β-NiUO$_4$ was studied in HSE06, where its calculated band gap equals 3.27 eV.